TaMoS3Se in R3m, neutral selenium-on-sulfur antisite (Se_S) (site 2 of 3), 24-atom simulation cell by vdW-DF3-opt1 (remark: doubtful: the cells may differ in a second way, such as a distortion that only some of them made, so their differences needn't come from the stated change) → D(E) averaged from about 0.4 eV below to about 0.4 eV above EF 0.358 states/eV per atom
HfZrCSb in P-3m1, neutral native carbon interstitial (C_i), 32-atom host supercell, chemical potentials taken from the elemental phases by SG4 (remark: doubtful: it includes the strain energy of another functional's geometry) → formation enthalpy 1.9 eV
BeZnS2 in Pmn2_1 by r2SCAN (remark: doubtful) → mh* (harmonic average over directions) 0.555 mₑ
Sc2SbAsO6 in Pm by PBEsol → electron effective mass m* 0.80 mₑ
MAX-phase V2GaC, cobalt atom occupying a gallium lattice site (Co_Ga), substitution level 1/8 by MACE-MPA-0 (machine-learned potential) → substitution energy 1.4 eV
Ta2Mo in P4/mmm by r2SCAN → D(E) averaged from about 0.4 eV below to about 0.4 eV above EF 0.914 states/eV per atom
TiWNi2Si2 in P21/m by LDA (remark: doubtful: it includes the strain energy of another functional's geometry) → formation enthalpy -0.7 eV/atom
Pt3TeSe3S2 in Cm by HSE06+D3(BJ) (remark: doubtful: it includes the strain energy of another functional's geometry) → formation enthalpy -0.4 eV/atom